ScInGa$_2$N$_4$ (P2/m), uniaxial [001] strain of +2% by PBEsol on HSE06 bands with spin–orbit coupling -> electron mobility at 300 K (mean over directions) 445.7 cm²/(V s), electron mobility at 300 K (along the stress) 495.2 cm²/(V s), electron mobility at 300 K (across the stress, on average) 421.0 cm²/(V s)
ordered Hg$_{0.5}$Zn$_{0.5}$Se (P$\bar{4}$m2) by PET-MAD-S 1.6+D3(BJ) (machine-learned potential) -> elastic constant C44 28.12 GPa, Poisson's ratio (Hill average) 0.340, longitudinal speed of sound in a polycrystal 3.474 km/s, transverse speed of sound in a polycrystal 1.712 km/s, elastic Debye temperature 194.2 K